First-principles data

With DFT (LDA), we obtain for HfFe₂Ni₃ [Imm2] (remark: doubtful: it includes the strain energy of another functional's geometry) a ΔE_mix vs. F4̄3m HfFe₅ and F4̄3m HfNi₅ of 51.82 meV per atom.